Simulation summary

CaGaB₃O₇ (Cmme, #67), for T = 300 K; DFT (r2SCAN); κ_L along a in a single 100 nm grain: 5.8 W/m-K; κ_L along b in a single 100 nm grain: 7.1 W/m-K; lattice thermal conductivity along the c axis within a single 100 nm grain: 4.9 W/m-K
full-Heusler Ni₂HfSn; PBEsol with spin–orbit coupling; bulk resistivity at room temperature: 39.0 μΩ-cm